Simulation summary

Q: What does r2SCAN give for the Mössbauer signal from 119Sn nuclei in Sn2Zr5Ge2 (space group Cmce, no. 64)?
A: The isomer shift (IS) at the Sn site relative to CaSnO3 or SnO2 is 1.86 mm/s, the ΔE_Q(Sn) is -1.27 mm/s, the V_zz at the Sn nucleus is 14.9 ×10²¹ V/m² and the Sn quadrupolar asymmetry parameter η_Q is 0.43.

Task: estimate the r2SCAN result for the Mössbauer signal from 119Sn nuclei in BiSnPd5 (space group P4/mmm, no. 123).
Answer: isomer shift (IS) at the Sn site relative to CaSnO3 or SnO2 1.60 mm/s, ΔE_Q(Sn) 0.37 mm/s, V_zz at the Sn nucleus -4.49 ×10²¹ V/m² and Sn quadrupolar asymmetry parameter η_Q 0.00